InGaZnO4 quenched into the amorphous state at 3 K ps⁻¹, Ga atom (bonded to 4 O; 2.57 Å from the defect) at interstitial H (charge +1; as a hydroxyl; nearest metals Ga at 2.5 Å, Ga at 2.6 Å, In at 2.6 Å, In at 2.7 Å and In at 2.7 Å)
functional: HSE06 on r²SCAN geometries
remark: such values missed their lab check; a learned potential made the glass
⁷¹Ga C_Q: 11.2 MHz